Computed values

We ran DFT-HSE06 on substitutional carbon on the oxygen site with additional hydrogen in the vicinity of the amorphous Al2O3/bixbyite In2O3(001) interface (at a depth of 0.4 Å in amorphous Al2O3 from interface 1) (remark: one site in one model; one charge is only metastable; the passivant doesn't stay bonded at the defect; includes a wider rearrangement of the stack; an unsure charge correction; this method missed its lab check) and found that its transition level above valence band of bixbyite In2O3 (+5/-1) is 2.72 eV.